Crystal, System, Method, Remark, Result
clean Mo(110), "surface Mo atom (bonded to 10 Mo, and to Ti and Br of the adsorbate; level with the adsorbate-free surface's top heavy atom; one of 4 alike) beside reacted TiBr4 (split into Br2Ti (on Mo) and 2 × Br (on Mo)), coverage 0.89 per nm²", RPBE ΔSCF on r2SCAN+rVV10 geometries, "its lab check passed, but had no case like this; other products may be lower", "core-level Mo 3d5/2 binding energy (from the Fermi level, calibrated to one measured line) 227.65 eV; core-level Mo 3d5/2 binding-energy shift (relative to the substrate's own line) -0.25 eV"
C-type (bixbyite) In₂O₃(111) without adsorbates, "Mo atom (in F5Mo; bonded to 5 F, and to O of the surface) of reacted MoF6 (split into F5MoO (with O from the slab, on In) and F (on In)), coverage 0.56 per nm²", r2SCAN ΔSCF on r2SCAN+rVV10 geometries, "its lab check passed, but had no case like this; its calibration, in a metal, may not carry over; other products may be lower; less sure, as electrons probably drifted into a level that the hole pulls down; functionals disagree widely; less sure for a transition metal in a compound", "core-level Mo 3d5/2 binding energy (from the vacuum level of the adsorbate-free surface, calibrated to one measured line) 239.09 eV"
bare Cu(100), "Mo atom (in C5MoO5; bonded to 5 C, and to 4 Cu of the surface) of reacted Mo(CO)6 (split into C5MoO5 (on Cu) and CO (on Cu)), coverage 0.99 per nm²", r2SCAN ΔSCF on r2SCAN+rVV10 geometries, "its lab check passed, but had no case like this; its calibration, in a metal, may not carry over; other products may be lower; less sure for a transition metal in a compound", "core-level Mo 3d5/2 binding energy (from the Fermi level, calibrated to one measured line) 228.00 eV"